ordered Hf<sub>0.5</sub>Zr<sub>0.5</sub>O<sub>2</sub> (Pc), (N<sub>O</sub> + Y<sub>Zr</sub>) complex, ordered alloy, ground-state structure in each charge state | HSE06 (remark: the supercell may bias an open shell's anisotropy; not checked against measurements) | slope of the formation energy with tensile biaxial strain in the (001) plane (charge +1, Fermi level at the valence band top): -196 meV/% | slope of the formation energy with tensile strain under uniaxial stress along [100] (charge +1, Fermi level at the valence band top): -17 meV/%
alpha-quartz SiO2 (P3221), Zr on Si's site next to interstitial O, in its lowest form at each charge | DD-r2SCAN (remark: the supercell may bias an open shell's anisotropy; not checked against measurements) | slope of the formation energy with tensile biaxial strain in the (001) plane (charge -1, Fermi level at the valence band top): -136 meV/% | slope of the formation energy with tensile strain under uniaxial stress along [100] (charge -1, Fermi level at the valence band top, minimum over orientations): -106 meV/% | slope of the formation energy with tensile strain under uniaxial stress along [100] (charge -1, Fermi level at the valence band top, maximum over orientations): -4 meV/%
sapphire (alumina), (C<sub>O</sub> + Zn<sub>Al</sub>) complex, lowest-energy configuration for each charge state | HSE06 (remark: the supercell may bias an open shell's anisotropy; not checked against measurements) | slope of the formation energy with tensile biaxial strain in the (001) plane (charge +2, Fermi level at the valence band top): -161 meV/% | slope of the formation energy with tensile strain under uniaxial stress along [100] (charge +2, Fermi level at the valence band top, minimum over orientations): -146 meV/% | slope of the formation energy with tensile strain under uniaxial stress along [100] (charge +2, Fermi level at the valence band top, maximum over orientations): 31 meV/%
monoclinic hafnium oxide, (Ba<sub>Hf</sub> + Nb<sub>Hf</sub>) complex, lowest-energy configuration for each charge state | r2SCAN (remark: the pair may not be bound; the supercell may bias an open shell's anisotropy; not checked against measurements) | slope of the formation energy with tensile biaxial strain in the (001) plane (charge -3, Fermi level at the valence band top): -489 meV/% | slope of the formation energy with tensile strain under uniaxial stress along [100] (charge -3, Fermi level at the valence band top): -245 meV/%
cubic yttrium oxide (Ia-3), (Ca<sub>Y</sub> + N<sub>O</sub>) complex, lowest-energy configuration for each charge state | r2SCAN (remark: the supercell may bias an open shell's anisotropy; not checked against measurements) | slope of the formation energy with tensile biaxial strain in the (001) plane (charge -1, Fermi level at the valence band top, minimum over orientations): -66 meV/% | slope of the formation energy with tensile biaxial strain in the (001) plane (charge -1, Fermi level at the valence band top, maximum over orientations): -40 meV/% | slope of the formation energy with tensile strain under uniaxial stress along [110] (charge -1, Fermi level at the valence band top, minimum over orientations): -42 meV/% | slope of the formation energy with tensile strain under uniaxial stress along [110] (charge -1, Fermi level at the valence band top, maximum over orientations): -11 meV/%
monoclinic ZrO2 (P21/c), Cl on O's site next to Nb on Zr's site, in its lowest form at each charge | DD-r2SCAN (remark: the supercell may bias an open shell's anisotropy; not checked against measurements) | slope of the formation energy with tensile biaxial strain in the (001) plane (charge 0): -234 meV/% | slope of the formation energy with tensile strain under uniaxial stress along [100] (charge 0): -4 meV/%
argutite (germanium dioxide), Nb<sub>Ge</sub> defect, lowest-energy configuration for each charge state | DD-r2SCAN (remark: the supercell may bias an open shell's anisotropy; not checked against measurements) | slope of the formation energy with tensile biaxial strain in the (001) plane (charge 0): -106 meV/% | slope of the formation energy with tensile strain under uniaxial stress along [100] (charge 0): -28 meV/%
bixbyite In2O3 (Ia-3), Zn on In's site next to Zr on In's site, in its lowest form at each charge | HSE06 (remark: the pair may not be bound; the supercell may bias an open shell's anisotropy; not checked against measurements) | slope of the formation energy with tensile biaxial strain in the (001) plane (charge +2, Fermi level at the valence band top, minimum over orientations): -22 meV/% | slope of the formation energy with tensile biaxial strain in the (001) plane (charge +2, Fermi level at the valence band top, maximum over orientations): 71 meV/% | slope of the formation energy with tensile strain under uniaxial stress along [110] (charge +2, Fermi level at the valence band top, minimum over orientations): -8 meV/% | slope of the formation energy with tensile strain under uniaxial stress along [110] (charge +2, Fermi level at the valence band top, maximum over orientations): 35 meV/%
β-Ga2O3 (C2/m), Cl on O's site next to Mg on Ga's site, in its lowest form at each charge | HSEsol (remark: the supercell may bias an open shell's anisotropy; not checked against measurements) | slope of the formation energy with tensile biaxial strain in the (001) plane (charge +1, Fermi level at the valence band top): -159 meV/% | slope of the formation energy with tensile strain under uniaxial stress along [100] (charge +1, Fermi level at the valence band top): -25 meV/%